Simulation summary

- orthorhombic CaScO(BO$_{3}$) in #62: DFT-r2SCAN magnetic moment per atom 0.00 μB/atom
- orthorhombic Mn$_{16}$O$_{31}$S in #42: r2SCAN+U (remark: the magnetic order is undecided) largest atomic magnetic moment 2.59 μ_B, magnetic polarization J 0.15 T, magnitude of the spin polarisation of the Fermi-level density of states 54 %, energetic preference for ferromagnetism over the lowest-lying alternative ordering -14 meV per magnetic atom
- tetragonal NiAl$_{2}$ in #139: DFT-r2SCAN volume 14.9 Å^3/atom
- MnTa4C2S4 in P2/m: r2SCAN+rVV10 mass per unit volume 9.26 g/cc, ΔE vs. competing phases 18 meV/atom, E$_{coh}$ per atom 6.92 eV/atom, DOS at E$_{F}$ 0.26 per eV per atom